Cl at the Σ11 (113)[1-10] symmetric tilt grain boundary in fcc Rh, one solute atom per 0.84 nm²
functional: RPBE
remark: only its sign in r2SCAN was checked against measurements
Rice-Wang change in the work of separation per solute atom (negative if embrittling) (solute left where the cleavage finds it): -4.04 eV

aqueous oxidation of the Si-Ge bond of SiH-Ge at a corner of a ten-atom cage cut from silicon and capped with H, as on a (111) face, with Si elsewhere (a cluster model of SiGe) by HO2⁻, 3 extra explicit H2O, [etchant] = 1 M, multistep oxidation pathway
functional: B3LYP-D4/C-PCM
remark: this method missed its lab check; ωB97M-V's barriers for Ge and SiGe are far above those from measured etch rates
Gibbs energy rise at 25 °C (between the two points that set ωB97M-V's barrier): 58.5 kJ/mol

bare RuAl(110), Al atom (bonded to O and 2 C, and to 2 Ru of the surface) of intact adsorbed AlMe2(OiPr), coverage 1.00 per nm²
functional: PBEsol ΔSCF on r²SCAN+rVV10 geometries
remark: its lab check passed, but had no case like this; at best metastable, as a reacted form is lower
core-level Al 2p3/2 binding-energy shift (relative to the substrate's own line): 1.00 eV

substitutional Hf impurity at a lattice site 2.5 Å beneath the (110) surface of Cu
functional: RPBE on rescaled rev-vdW-DF2 geometries
remark: the same calculation in rev-vdW-DF2 missed its lab check on pure metals
substitution energy (Hf taken from solid Hf, Cu returned to solid Cu): 0.00 eV
segregation energy (from the like site 3.7 Å deep, negative if this site is favored): -0.32 eV

gas-phase dissociative electron attachment e⁻ + SiBr(NMe2) → Si(NMe2) + Br⁻
functional: PBE0-D3(BJ)//ωB97X-D3(BJ)
remark: not checked against measurements
thermochemical threshold energy at 0 K: 0.53 eV

ScAl3, close-packed B-type step (triangular microfacet) on the (111) surface, L12 structure, unreconstructed, one layer high, from the vicinal (332) surface with terraces 13.3 Å wide, second lowest-energy edge termination in PBEsol at midway chemical potentials, whose least coordinated atom is Sc with 7 neighbours, with 0.33 more Sc atoms per period than the crystal and its terraces would have, for the Sc atom with 7 neighbours within 3.46 Å
functional: DFT-PBEsol
outward displacement from the bulk site (normal to the vicinal surface): 0.00 Å
mean change in its bond lengths from the bulk: -0.6 %
centre of its occupied d states (relative to the Fermi level): -1.23 eV

TiN(111), with a full layer of O in the places of the next N, and H on one O in three, reaction O-H* + MoCl5 → O-MoCl4* + HCl, 0.93 nm² cell
functional: r²SCAN+rVV10
remark: this method missed its lab check on barriers; the saddle may be that of another motion
transition-state energy (relative to the separated reactants): -1.33 eV

amorphous In-Ga-Zn-O (In:Ga:Zn = 1:3:2), Zn atom (bonded to 4 O; 2.82 Å from the defect) at interstitial H (charge +1; as a hydroxyl; nearest metals Zn at 2.4 Å, Zn at 2.5 Å, In at 2.6 Å, Ga at 2.6 Å and In at 2.7 Å)
functional: DFT-r2SCAN
remark: not checked against measurements; a learned potential made the glass; without the cell's charged background, about 0.2 eV higher per unit of positive charge; with the core hole its sign may differ
initial-state Zn 1s binding-energy shift (relative to its element's mean in the defect-free film): -0.29 eV
initial-state Zn 1s binding-energy shift (relative to the same atom without the defect): -0.06 eV

isolated Na⁰–Rh⁰ atom pair, energies in the center-of-mass system, collision at zero impact parameter, lowest state found
functional: scalar-relativistic MP2
remark: not checked against measurements
distance of closest approach (at 1000 eV): 0.4947 Å
distance of closest approach (at 3000 eV): 0.3265 Å

the reaction cyclo[CCHCHCHCHCH]* → cyclo[CCHCHCCHCH]* + H* on W(110)
functional: rev-vdW-DF2
C-H distance in the transition state (breaking bond): 1.54 Å
magnitude of the transition state's imaginary frequency (rigid slab): 1216 cm-1
net Bader charge on the adsorbate in the transition state: -1.59 e
zero-point correction to the forward barrier: -0.18 eV

cyclo[C(CC)CHCHCHCHCH]* + O* → cyclo[C(CC)CCHCHCHCH]* + OH* on Mo(111)
functional: harmonic transition-state theory on RPBE//rev-vdW-DF2
log10 of the forward rate constant in s⁻¹ (200 °C, per site at unit coverages): 4.0
log10 of the forward rate constant in s⁻¹ (300 °C, per site at unit coverages): 5.6
log10 of the forward rate constant in s⁻¹ (400 °C, per site at unit coverages): 6.7
log10 of the backward rate constant in s⁻¹ (300 °C, per site at unit coverages): 5.7

polar orthorhombic Pca2₁ ZrO2 with Y on an Zr site paired with a vacant O site at the 180° domain wall on (100), with the tetragonal pattern reversed and the polar layers in register, charge +1, defect at (0, 0, 0) and (0.25, -0.25, 0.25) of the non-polar parent's cell, 3-fold O site, one defect per 51 Å² of wall, wall moving with oxygen crossing the cation plane
functional: HSE06 on r²SCAN+rVV10 geometries
remark: not checked against measurements
barrier for the same area of wall without the defect: 0.079 eV

Cu2SrAs2 in I4/mmm, DFT-r2SCAN optimised crystal structure
functional: DFT-PBEsol
ballistic conductance per area (across the (001) plane): 0.426 ×10¹⁵ S/m²
ballistic conductance per area (across the (100) plane): 0.464 ×10¹⁵ S/m²
ballistic conductance per area (across the (110) plane): 0.466 ×10¹⁵ S/m²
ballistic conductance per area (across the (101) plane): 0.457 ×10¹⁵ S/m²
ballistic conductance per area (across the (111) plane): 0.467 ×10¹⁵ S/m²

HBr-induced splitting of Ti(OH)3-OTi(OH)3 (TiO2 model cluster) at its Ti–O bond under aqueous conditions, with 3 extra waters treated explicitly, 1 mol L⁻¹ preassembled etchant, metal first coordinates the incoming group
functional: B3LYP-D4/C-PCM
remark: this method missed its lab check; the metal has fewer neighbors than in many solids, so may react far more easily than its film; the metal may hold too few waters; ωB97M-V's barriers on metals are below measured ones; forms with a further bridge, which can be much lower, were left out
Gibbs energy rise at 25 °C (between the two points that set ωB97M-V's barrier): 56.5 kJ/mol

Si-substituted h-BN monolayer with an adjacent V_N, Si on the B sublattice, free-standing
functional: r²SCAN+rVV10 with spin–orbit coupling
remark: the conduction band edge is a weakly bound state; such values missed their lab check
transition level below conduction band (+2/+1): 6.79 eV
transition level below conduction band (+1/0): 4.58 eV
transition level below conduction band (0/-1): 0.95 eV

one F atom replacing one O atom in amorphous In-Ga-Zn oxide (In:Ga:Zn atomic ratio 10:1:1), at EF = E_CBM, against ½F2 and ½O2
functional: DFT-r2SCAN
remark: a learned potential made the glass; not checked against measurements; the sites that gave a value needn't be typical; some sites trap no further electrons; some of its traps are shallow in r2SCAN, and may ionise in a larger cell
standard deviation over sites of the formation energy (charge -1): 0.95 eV